formula; symmetry; system; functional; remark; result
ordered Mg0.5Zn0.5S0.625Se0.375; P3m1, No. 156; As_Se defect (site 3 of 3), 1 out of 9; r2SCAN; -; "net μ_spin per cell 1 μ_B; maximum site-projected spin moment 0.400 μ_B"
ordered Ba0.5Ca1.5PdO3; C2, No. 5; -; r2SCAN; -; average volume per atom 14.4 Å³ per atom
VTa4NbC6; P3m1, No. 156; Va_Nb (q = 0) defect, 48-atom supercell, referenced to the pure elements; r2SCAN+SOC; doubtful: it includes the strain energy of another functional's geometry; energy of formation 4.11 eV
Mn2Fe4PdNi5; P2/m, No. 10; Vac_Ni (q = 0) defect (next to 6 Fe, 2 Mn, 3 Ni and 1 Pd), 24-atom supercell, referenced to the pure elements; optPBE-vdW; doubtful: it includes the strain energy of another functional's geometry; energy of formation 1.77 eV
TaNb5Se24I2; Cccm; -; PBEsol; -; average volume per atom 26.3 Å³ per atom
Sc6ZnAl5(0 1 0) surface; Cmmm, No. 65; t_film = 7.1 Å; r2SCAN; -; DOS within ~0.2 eV of EF 0.858 states/eV per atom
SrPd3Ag2; P6/mmm, No. 191; -; r2SCAN; -; "length of lattice vector a 5.525 angstrom; c-axis lattice parameter 4.465 angstrom; density 8.759 g/cm3; average nearest-neighbor distance ⟨dNN⟩ 2.818 angstrom; average distance d_avg from Ag to the 6 nearest atoms 2.744 angstrom"
SrLaAgSTe2; Cmcm, No. 63; -; r2SCAN+D3(BJ)-ATM; -; average electron effective mass 0.62 m_e
HfZrTiSnS8; P2/m, No. 10; -; LDA; -; computed energy gap 0.00 eV
Ga5PSb4; Imm2; (100) surface, 8.5 Å film; HSE06; -; surface formation energy 0.52 J/m^2
Ba3IrO7(1 0 0) surface; P4/mbm, No. 127; t_film = 11.6 Å; PBEsol; -; surface formation energy 0.37 J/m^2
K2CuIrH6; P-3m1, No. 164; -; r2SCAN; -; "length of lattice vector a 5.681 angstrom; c-axis lattice parameter 4.947 angstrom"
Li2PdBr6; P-31m; neutral Br-on-Li antisite, 27-atom cell, from the pure elements; PET-OMat-S+D3(BJ) (machine-learned potential); -; energy of formation 4.96 eV
FePt5(10-10) surface; P-62m, No. 189; t_film = 4.1 Å; PBEsol; -; surface formation energy 2.43 J/m^2
Sr2AlBiO6; P21/c; neutral Bi vacancy, 40-atom cell; GW (G0W0 from r2SCAN); doubtful; computed largest Eg near the Fermi energy 0.832 eV
ordered Hf0.5Zr0.5SnS4; P2/m, No. 10; Cu_i (q = 0) defect, 24-atom supercell, referenced to the pure elements; vdW-DF-C09; doubtful: it includes the strain energy of another functional's geometry; energy of formation -0.53 eV
CsRbO2Cl(0 1 0) surface; Cm, No. 8; t_film = 9.7 Å; LDA; -; electron work function 3.94 eV
Cs2TaI6(1 1 1) surface; Fm-3m, No. 225; t_film = 13.1 Å; r2SCAN; -; surface formation energy 0.07 J/m^2
NbNi4Al5; P4/mmm, No. 123; Vac_Nb (q = 0) defect, 40 atoms per supercell; BEEF-vdW; -; DOS within ~0.4 eV of EF 0.431 states/eV per atom
ordered Zr0.75Ti0.25Se0.25Te1.75; P3m1, No. 156; Ti_Te (q = 0) defect (site 2 of 7), 36 atoms per supercell; rVV10; -; DOS within ~0.4 eV of EF 0.666 states/eV per atom
Ti2Al5; I4/mmm, No. 139; Al_i (q = 0) defect, 35 atoms per supercell; OFR2; -; DOS within ~0.4 eV of EF 0.637 states/eV per atom
CsNa2F3; Immm; S substituting for F (6-fold site), 1 in 15; PBEsol; -; energy of substitution 5.41 eV
Ti2GeO6; C2/c, No. 15; Fe_Ge defect, 1 out of 4; HSE06; doubtful: it includes the strain energy of another functional's geometry; energy of substitution 2.63 eV
PtGeTe(0 1 0) surface; Pca21, No. 29; t_film = 12.6 Å; PBEsol; -; surface formation energy 0.71 J/m^2